HSE06 on r²SCAN geometries predicts that an In atom (neighbours O at 2.08, 2.18, 2.22, 2.26 and 2.28 Å; nearest metal In at 3.01 Å; 1.88 Å from the defect) at an O vacancy (charge +1; the missing O was bonded to 3 In; nearest metals In at 1.5 Å, In at 1.9 Å, In at 3.4 Å, Zn at 3.5 Å and In at 3.5 Å) in amorphous indium-zinc oxide (2:1 In:Zn) (remark: a learned potential made the glass; it may ionize in a larger cell; this form is never the stable one in HSE06) has a net s spin on the atom (in its PAW sphere) of 0.035 electrons, a net p spin on the atom (in its PAW sphere) of 0.035 electrons and a net d spin on the atom (in its PAW sphere) of 0.012 electrons.
RPBE on r²SCAN geometries predicts that dissolved Cu in NNb2 [#162] (chemical-potential range limited by precipitation of the pure elements or by vacancies forming spontaneously, without other compounds as competing phases) (remark: the same calculation in r2SCAN missed its lab check) has an equilibrium activation energy of diffusion by Nb vacancies, from its most stable site (Nb-rich) of 5.20 eV and an equilibrium activation energy of diffusion by Nb vacancies, from its most stable site (N-rich) of 3.98 eV.
r²SCAN gives an O atom (bonded to 2 In and 2 Zn; 3.53 Å from the defect) at an O vacancy holding two H (charge +2; as one H on metal and a hydroxyl; the missing O was bonded to 1 In, 1 Ga and 1 Zn; nearest metals In at 2.0 Å, Ga at 2.0 Å, Zn at 2.5 Å, Zn at 2.9 Å and Ga at 2.9 Å) in a-InGaZnO4 obtained at a quenching rate of 3 K ps⁻¹ (remark: not checked against measurements; a learned potential made the glass; without the cell's charged background, about 0.2 eV higher per unit of positive charge; with the core hole its sign may differ) an initial-state O 1s binding-energy shift (relative to its element's mean in the defect-free film) of -0.41 eV and an initial-state O 1s binding-energy shift (relative to the same atom without the defect) of 0.06 eV.
rev-vdW-DF2 gives the reaction C2H5* → C2H4* + H* on Si/Ti-terminated Ti5Si3(0001) (remark: not checked against measurements; the program warned about an electronic state) a reaction energy (each species adsorbed separately) of -0.72 eV.
B2GP-PLYP-D3(BJ)//ωB97X-D3(BJ) predicts that gaseous SiF2I2 (name: difluorodiiodosilane) has a vertical ionization energy of 9.90 eV and an adiabatic ionization energy of 9.73 eV.
HSE06 on r²SCAN geometries gives an In atom (neighbours O at 2.06, 2.09, 2.16, 2.22 and 2.28 Å; nearest metal Zn at 3.01 Å; 4.7 Å from the defect) at an O vacancy (charge +1; the missing O was bonded to 2 Ga and 1 Zn; nearest metals Ga at 1.9 Å, Zn at 2.0 Å, Ga at 2.2 Å, Ga at 3.7 Å and Zn at 3.9 Å) in amorphous In-Ga-Zn-O (In:Ga:Zn = 1:3:2) (remark: not checked against measurements; a learned potential made the glass; this method's Ga and In couplings were 30 to 70% too small in two measured radicals; the isotropic part lacks core polarization; this form is never the stable one in HSE06) an isotropic ¹¹⁵In hyperfine coupling of 35.4 MHz, a principal ¹¹⁵In hyperfine value (smallest in size) of 33.2 MHz, a principal ¹¹⁵In hyperfine value (middle in size) of 33.7 MHz and a principal ¹¹⁵In hyperfine value (largest in size) of 39.3 MHz.
r²SCAN gives an indium substitutional in cubic diamond (C) (charge state +1, 2 unpaired electrons) (remark: rough, as its spin state depends on the k-points) an on-site force constant of In (softest direction) of 33.8 eV/Å², an on-site force constant of In (intermediate direction) of 33.8 eV/Å² and an on-site force constant of In (stiffest direction) of 48.8 eV/Å².
B3LYP-D4/C-PCM with no outer waters predicts that HI dissolved in water (singlet) has a I-H bond length of the most positive H of 1.625 Å and a zero-point energy of 13.6 kJ/mol.
transition-state theory on ωB97M-V//r²SCAN+rVV10 predicts that the reaction O-H* + HfCpCl3 → O-HfCl3* + CpH (HfCpCl3 = trichloro(cyclopentadienyl)hafnium) at a full inhibitor layer of (dimethylamino)trimethylsilane (bound by SiMe3(NMe2) + H* → SiC3H9* + C2H7N; 2.5 per nm²) on amorphous HfO2 with 6.7 OH per nm² (1.19 nm² cell, gas at 10 Pa) (remark: not checked against measurements; one patch of a glass that a learned potential made; with estimated vibrations) has a log10 of the net rate per site in s⁻¹, ignoring competing reactions (150 °C) of -11.2, a log10 of the net rate per site in s⁻¹, ignoring competing reactions (250 °C) of -9.5 and a log10 of the net rate per site in s⁻¹, ignoring competing reactions (350 °C) of -8.2.
LAK on r²SCAN geometries gives an O atom (bonded to 2 Ga and 1 Zn; to 2 Ga and 2 Zn without the defect; 1.62 Å from the defect) at interstitial H (charge -1; as a hydroxyl; nearest metals Zn at 2.3 Å, Zn at 2.4 Å, Ga at 2.7 Å, Zn at 2.7 Å and Ga at 2.7 Å) in amorphous In-Ga-Zn oxide (In:Ga:Zn = 2:2:1) (remark: such values missed their lab check; a learned potential made the glass; the structure isn't a minimum in HSE06; metals trap two of the electrons, and in HSE06 such forms are almost never as stable as charge +1; the sign means little, as η is near 1) a quadrupole coupling C_Q of ¹⁷O of -3.45 MHz.
detailed balance with unit sticking on rev-vdW-DF2 predicts that CH3NCH2 adsorbed on an aluminum-terminated γ-TiAl(110) slab (remark: this method missed its lab check on binding energies) has a log10 of the desorption rate constant in s⁻¹ (200 °C) of 2.1, a log10 of the desorption rate constant in s⁻¹ (300 °C) of 4.9 and a log10 of the desorption rate constant in s⁻¹ (400 °C) of 6.8.
GGA-PBEsol predicts that Pca2₁ Hf0.5Zr0.5O2 with In on 12.5% and Nb on 12.5% of the cation sites (0 GPa, one Hf12Zr12In4Nb4O64 quasirandom supercell, spatially uniform +P to −P switching, cross-plane oxygen motion through Pbcm) (remark: the same calculation in r2SCAN+rVV10 missed its lab check; real films switch at far lower fields) has an intrinsic coercive field from the path's steepest slope (forward) of 16.4 MV/cm and an intrinsic coercive field from the path's steepest slope (backward) of 15.0 MV/cm.
PBE0-D3(BJ)/SMD//B3LYP-D4 with 12 explicit outer waters gives the aqueous equilibrium [Mn(HO2)(H2O)5]⁺ + HO2⁻ ⇌ [Mn(HO2)2(H2O)4] + H2O (ligand, in any protonation state: peroxide) (remark: the same calculation in ωB97M-V/SMD missed its lab check; the method's mean absolute error on like measurements is 2.2 log units) a log10 of the binding constant at 25 °C of 0.3.
DFT-LDA gives yttrium-doped monoclinic HfO2 (P21/c) with a dopant cation fraction of 6.25%, compensating oxygen vacancies at a site fraction of 1.56% and the dopants filling neighboring cation planes one by one along the polar phase's c direction (relaxed lattice, Hf30Y2O63 simulation cell) (remark: not checked against measurements) a computed band gap (counting any defect levels) of 3.57 eV.
ωB97M-V without VV10//ωB97X-D3(BJ) predicts that gaseous BH(NH3) (name: amminehydridoboron) (remark: not checked against measurements; a ground state's spin is unsure) has a mean static electronic polarizability of 7.30 Å³.
ωB97M-V//PBE0-D3(BJ) gives the gas-phase reaction TiCl3(OtBu) → TiCl2(OtBu) + Cl a bond dissociation enthalpy at 298 K of 373.0 kJ/mol, a Gibbs energy of reaction at 298 K and 1 bar of 329 kJ/mol, a Gibbs energy of reaction at 500 K and 1 bar of 298 kJ/mol and a Gibbs energy of reaction at 700 K and 1 bar of 268 kJ/mol.
ωB97M-V/SMD//B3LYP-D4 predicts that Si nitride Si-N scission by HF (Si(NHSiH3)2(OH)-NHSiH3 cluster, aqueous phase) (3 extra explicit H2O, [etchant] = 1 M, associative pathway) (remark: this method missed its lab check; ωB97M-V's Si-N barriers are far below those from measured etch rates) has a Gibbs energy barrier at 25 °C (largest rise from the reactants or any minimum reached first) of 45.4 kJ/mol, a log10 of the Eyring rate per bond in s⁻¹ (25 °C, 1 mol/L of etchant) of 4.8 and a log10 of the second-order Eyring rate constant per bond in L mol⁻¹ s⁻¹ (25 °C, dilute limit) of 4.8.
r²SCAN gives an extra Rh atom in amorphous Hf41Si11N48 (relaxed from the largest voids, mean over sites) (remark: a learned potential made the glass) a Bader charge of Rh (at the easiest hop's saddle) of -1.09 e, a Bader volume of Rh (at the easiest hop's saddle) of 22.2 Å³, a magnetic moment of Rh (at the easiest hop's saddle) of 0.0 μB and a distance from Rh to its nearest atom (at the easiest hop's saddle) of 2.17 Å.
GGA-PBEsol predicts that layered hexagonal (held flat) AlN with La on 8.33% of the cation sites (clamped to the wurtzite phase's (0001) plane at +3% biaxial strain, one quasi-random Al44La4N48 cell) (remark: not checked against measurements) has an energy relative to the wurtzite film of 225.4 meV per formula unit.
GGA-PBEsol predicts that sulfur in an interstitial position in Rh [#225] (remark: not checked against measurements) has a formation energy relative to that of S's most stable site of 0.96 eV.
rev-vdW-DF2//r²SCAN+rVV10 predicts that tricarbonyl(trimethylenemethane)ruthenium adsorbed on a full inhibitor layer of butylphosphonic acid (bound by BuPO3H2 + OH* → PC4H10O3* + H2O; 5.6 per nm²) on Cu2O(100) with 5.6×10¹⁴ cm⁻² bridging OH (copper native oxide model) (1.43 nm² periodic slab model) (remark: not checked against measurements) has a molecular adsorption energy (negative if bound) of -0.32 eV.
RPBE//r²SCAN+rVV10 gives the removal of one surface atom as Cu(g) on O-covered Cu(110) at a coverage of 8.4 O atoms/nm², starting from the clean surface (in-plane supercell area: 0.72 nm2) (remark: not checked against measurements; a rebuilt layer, which a real surface needn't reach; an upper bound) a removal energy (at the easiest site found, with any ligands taken from the surface) of 2.96 eV.
RPBE//rev-vdW-DF2 predicts that the reaction Ti(N(CH3)2)2Cl2* + Al* → Ti(N(CH3)2)2Cl* + AlCl* on Al-terminated Al3Ti(110) (remark: this method puts whole depositions too far uphill) has a reaction energy (each species adsorbed separately) of -0.48 eV.
ωB97X-D3(BJ) predicts that gaseous Ir(cyclo[CH2CH2CHCHCH2CHCHCH])(acac) (acac: acetylacetonate) has a dipole moment of 1.95 D.
HSE06 on r²SCAN+rVV10 geometries predicts that Hf0.5Zr0.5O2 + 12.5 at.% Ga (cation basis), orthorhombic Pbca, antipolar, with 3.12% of O sites empty to balance the dopant charge (stress-free, Hf14Zr14Ga4O62 SQS supercell, one configuration) (remark: not checked against measurements) has a computed band gap (counting any defect levels) of 5.44 eV.
r²SCAN on r²SCAN+rVV10 geometries gives a C atom (in C6H10; bonded to 2 C, and to C of the surface) of reacted 3-hexyne (turned into C7H13 (with CH3 from the slab, on Si)) on (101)-oriented α-cristobalite SiO2 with surface concentrations of 2.4 × 10¹⁴ OSi(CH3)3/cm² and 2.4 × 10¹⁴ OH/cm² (surface coverage 0.61 nm⁻²) (remark: one of several forms of this termination; other products may be lower) a Bader charge of C (ground state) of -0.09 e, a Bader charge of C (with the core hole, counting its charge) of -1.16 e and an adsorbate's gain of Bader electrons with the core hole (which overstates the charge transfer) of 0.69.
a collision-limit estimate on CCSD(T)//PBE0-D3(BJ) gives the gas-phase reaction NbCl4(OSiMe3) → NbCl4 + OSiMe3 (remark: not checked against measurements) a log10 of an upper bound on the high-pressure rate constant in s⁻¹ (200 °C) of -24.9, a log10 of an upper bound on the high-pressure rate constant in s⁻¹ (300 °C) of -17.1 and a log10 of an upper bound on the high-pressure rate constant in s⁻¹ (400 °C) of -11.7.
rev-vdW-DF2 on r²SCAN+rVV10 geometries predicts that Mo on free-standing graphene with a 21.8° tilt GB (5-7 defects) (remark: not checked against measurements; assumes that the spin changes freely) has a barrier to pass through the sheet from where it lands of 3.73 eV.
RPBE//r²SCAN+rVV10 gives the reaction NH3(g) → N(surface) + 3/2 H2(g) on N-covered Mo(110) at a coverage of 10.7 N atoms/nm², starting from the clean surface (in-plane supercell area: 0.84 nm2) (remark: r2SCAN+rVV10 missed its lab check; a rebuilt layer, which a real surface needn't reach) a mean reaction energy (from zero up to this coverage) of -0.22 eV.
optB88-vdW on rev-vdW-DF2 geometries gives an ordered monolayer of the phosphonic acid C11H26NO3P (R-PO(OH)2 → RPO3H* + ½ H2, R = 11-aminoundecyl) on (0001) face of bare ruthenium (remark: this kind of calculation missed its lab check) a packing density with the lowest energy per molecule (out of 3.17, 3.97 and 4.54) of 4.54 molecules/nm².
HSE06 ΔSCF on r²SCAN+rVV10 geometries predicts that a surface N atom (bonded to 3 Si; 1.7 Å below the surface's top heavy atom; N-Si 1.70 to 1.75 Å; one of 9 alike) of clean (0001) surface of β-Si3N4 (remark: its lab check passed, but had no case like this; the surface is metastable, as it has a lower form) has a core-level N 1s binding energy (from the vacuum level, calibrated to one measured line) of 403.02 eV.
HSE gives O_i point defect near the interface of a-HfO2 on a-InGaZnO4 (1.8 Å into the amorphous HfO2 from interface 1, bonded to 3 Hf at charge +2, bonded to 1 Ga + 2 Hf + 1 In at charge -2) (remark: one site in one model; the defect moves or rebonds away from this site; this method missed its lab check) an isotropic O-17 hyperfine coupling of the atom with the most spin (charge state -1) of -60.7 MHz.